At the DD-RSH-CAM level, interstitial Cu in AlSb (space group F-43m) (remark: a lower state may be missing; a further charge may be stable; this method missed its lab check) shows a highest stable charge of 1 e.

At the ωB97M(2)//PBE0-D3(BJ) level, the gas-phase reaction ReBr(CO)5 → Re(CO)5 + Br shows a bond dissociation enthalpy at 298 K of 325.5 kJ/mol.

At the B2GP-PLYP-D3(BJ)//ωB97X-D3(BJ) level, the gas-phase dissociation tBuSH → CH3C(CH2)(CH3)SH + H (parent molecule: tert-butanethiol) (remark: not checked against measurements) shows a bond dissociation energy at 0 K of 4.18 eV.

At the ωB97M-V//ωB97X-D3(BJ) level, the reaction SiCl2(PH3)(g) → SiCl(PH3)(g) + Cl(g) (remark: not checked against measurements) shows a bond dissociation energy at 0 K of 4.24 eV.

According to r2SCAN on r2SCAN+rVV10 geometries, 2H-WS2 (P63/mmc) substitutionally doped with tantalum to 5.7×10²⁰ cm⁻³ (3.12% of the tungsten sites) (periodically doped bulk layered solid, neutral dopants, cell held at the pristine r2SCAN+rVV10 size and shape, no spin-orbit interaction) (remark: not checked against measurements) has an energy of the conduction valley at 0.25 of the way from K to H relative to the band edge (undoped host) of 0.168 eV and a change on doping in the energy of the conduction valley at 0.25 of the way from K to H relative to the band edge of 0.011 eV.

At the r²SCAN level, a Zn atom (bonded to 4 O; 3.09 Å from the defect) at an O vacancy holding two H (charge 0; as two H on metals; the missing O was bonded to 3 Zn; nearest metals Zn at 1.6 Å, Zn at 2.1 Å, Zn at 2.3 Å, Zn at 3.1 Å and In at 3.7 Å) in InGaZnO4 (amorphous, quench rate = 270 K/ps) (remark: such values missed their lab check; a learned potential made the glass) shows a quadrupole coupling C_Q of ⁶⁷Zn of 17.1 MHz and a field-gradient asymmetry η of 0.78.

At the CCSD(T)//ωB97X-D3(BJ) level, the CFCl2⁻ + Cl dissociation channel of electron attachment to an isolated CFCl3 molecule (remark: not checked against measurements) shows a thermochemical threshold energy at 0 K of 1.10 eV.

According to transition-state theory on rev-vdW-DF2//r2SCAN+rVV10, bis(cyclopentadienyl)dimethylhafnium adsorbed on a full inhibitor layer of butylphosphonic acid (bound by BuPO3H2 → PC4H10O3* + ½ H2; 5.4 per nm²) on bare tungsten(110) (simulation cell cross-section 1.48 nm²) (remark: not checked against measurements; with estimated vibrations) has a log10 of the rate constant of molecular desorption in s⁻¹ (150 °C) of 12.8.